DFT results

We ran LDA on Hg3 S1 Se5 Zn3 (P3m1) (remark: doubtful: it includes the strain energy of another functional's geometry) and found that its ΔHf is -0.39 eV per atom.
When Al2 Li2 S6 Si1 (Cc) is calculated with LDA (remark: doubtful: it includes the strain energy of another functional's geometry), the ΔHf is -1.19 eV per atom.
When In3 Pd4 Sn3 (Pm) is calculated with HSE06 (remark: doubtful: it includes the strain energy of another functional's geometry), the ΔHf is -0.55 eV per atom.
We ran r2SCAN on B7 N5 P2 (I-4m2) and found that its ΔHf is -0.67 eV per atom.
We ran SevenNet-l3i5 (machine-learned potential) on K1 La1 Nb2 O6 (I-42m) and found that its ΔHf is -2.65 eV per atom.
When Ag6 Mn1 Ni5 (Immm) is calculated with PBEsol, the ΔHf is 0.26 eV per atom.
We ran r2SCAN+SOC on Pd2AuTe6 (P-31c) (remark: doubtful: it includes the strain energy of another functional's geometry) and found that its ΔHf is -0.23 eV per atom.
We ran PBEsol on Co1 Y3 Zn2 (P4/mmm) and found that its ΔHf is -0.28 eV per atom.